First-principles data

According to r2SCAN+rVV10, rhombohedral KEuS2 [R-3m] has a mean Bader charge (K) of 0.80 e, a mean Bader charge (Eu) of 1.77 e and a mean Bader charge (S) of -1.29 e.